Computed values

DFT-LDA run on HgCd5S3Se3 [Cm] (remark: doubtful: it includes the strain energy of another functional's geometry) finished: energy of mixing from Hg2SSe and Cd2SSe in the R3m structure = 1.381 meV/atom